Simulation summary

Within BEEF-vdW, Zn substituting for Al (ZnAl) in Ti$_6$Al$_2$N in P$\bar{3}$m1 (1/6 substitution) (remark: doubtful: it includes the strain energy of another functional's geometry) is found to have a substitution energy of 0.69 eV.
Within PBEsol, Si substituting for Ga (Si$_\text{Ga}$) (4-fold site) in Ga$_4$VO$_8$ in C2/m (1/8 substitution) is found to have a substitution energy of -1.92 eV.
Within HSE06, Zn substituting for Cd (ZnCd) in ordered Cd$_{0.25}$Hg$_{0.75}$S in Pmn2$_1$ (1/4 substitution) (remark: doubtful: it includes the strain energy of another functional's geometry) is found to have a substitution energy of -0.28 eV.
Within PBEsol, Sn substituting for Al (SnAl) (site 3 of 4) in Ga$_2$Al$_4$P$_5$As in Cm (1/12 substitution) (remark: doubtful) is found to have a substitution energy of 1.85 eV.
Within r2SCAN+rVV10, Se substituting for Zn in ZnAl2O4 spinel in Fd-3m (1 in 4) is found to have a substitution energy of 6.26 eV.
Within LDA, Ge substituting for Ga (GeGa) in In$_3$GaAs$_3$Sb in R3m (1/4 substitution) (remark: doubtful: it includes the strain energy of another functional's geometry) is found to have a substitution energy of 0.91 eV.
Within LDA, Ge substituting for Al (GeAl) (6-fold site) in Cu$_2$Al$_3$ in P$\bar{3}$m1 (1/18 substitution) (remark: doubtful: it includes the strain energy of another functional's geometry) is found to have a substitution energy of 0.91 eV.
Ag substituting for Pd (AgPd) in Pd$_2$Cu$_{13}$ in P$\bar{1}$ (1/4 substitution) was studied in BEEF-vdW (remark: doubtful: it includes the strain energy of another functional's geometry), where its substitution energy equals 0.73 eV.